Crystal; Symmetry; Case; Functional; Electron affinity [eV]
SnSi3CGe3(010) surface; Cm; 7.7 Å film; DFT (PBEsol); 4.73